DFT results

| Crystal | Symmetry | Method | Minimum first-shell distance around P [Å] | Longest P bond length in the first coordination shell [Å] |
|---|---|---|---|---|
| Cd₂Ti₂P₃Cl₃ | C2/m | PBE+D3(BJ) | 2.370 | 2.669 |
| In₂Ga₃AlP₆ | Cm | PBEsol | 2.321 | 2.532 |
| Ga₂AlP₃ | Cc | PBEsol | 2.356 | 2.365 |
| Ga₂Al₂N₂AsP | P2 | r2SCAN | 2.297 | 2.313 |
| AlB₅N₄P₂ | Cm | rev-vdW-DF2 | 1.783 | 1.885 |
| Ga2PAs | Pm | LDA | 2.337 | 2.371 |
| Al12As9SbP2 | Pm | PBE | 2.400 | 2.424 |
| Ga₄Al₂P₅Sb | Cm | PBEsol | 2.326 | 2.414 |